DFT results

Formula & Space group & Method & Computed band gap [eV] \\
\hline
TlAl3Te5 & I212121 & r²SCAN+rVV10 & 1.46 \\
fluorite-type radium fluoride & - & r²SCAN0 & 9.03 \\